formula	theory	remark	electron barrier [eV]	hole barrier [eV]
1T-TaS2 contact to monolayer MoSe2	r2SCAN+rVV10 with HSE06 band edges	this method failed a lab check: a barrier's change between two contacts, against spectra	1.232	0.573